| formula | space group | case | theory | mean distance to the nearest neighbour [Å] | distance between the film's outermost nuclei [Å] | shortest distance between two atoms [Å] |
|---|---|---|---|---|---|---|
| Ta2Mo9 | P-1 | (100) surface, 15.5 Å film | r²SCAN | 2.671 | 14.62 | 2.513 |